## La3GeP (Pmmn)
r2SCAN+rVV10 results
g(EF): 0.60 per eV per atom

## C3H5N7O7 (Pc)
r2SCAN+rVV10 results
formation energy: -0.1 eV atom⁻¹

## C13H21NO4S (C2, #5)
r2SCAN + SOC results
SOC-induced valence-band spin splitting: 0.00 meV
SOC-induced conduction-band spin splitting: 0.00 meV

## CaHf7O15 (P-1)
r2SCAN + SOC results
SOC-induced valence-band spin splitting: 0.00 meV
spin-splitting coefficient αVB: 0.00 eV Å
SOC-induced conduction-band spin splitting: 0.00 meV
spin-splitting parameter α of the conduction band: 0.00 eV Å

## La4Bi2O (I4/mmm, #139)
r2SCAN+rVV10 results
g(EF): 0.64 per eV per atom

## Tb2O2S (P-3m1)
r2SCAN shifted to the HSE06 gap results
n∞: 2.17
ion-clamped dielectric constant: 4.69
real part of the complex refractive index at 589 nm: 2.22
long-wavelength Δn: 0.002
refractive-index anisotropy at 589 nm: 0.000
Abbe number (νd): 30

## SrMnC (P4/nmm, #129)
r2SCAN+rVV10 results
CIELAB lightness L*: 69
CIELAB a* (+ red, − green): 5
b* value: 18
CIELAB chroma: 18

## FeHf(SO4)3 (Cc)
r2SCAN+U results
effective mass mn* for electrons 19° away from the a axis: 9.1 mₑ
electron m* (∥ b): 10 mₑ
effective electron mass at 19° to the ab-plane normal: 13 mₑ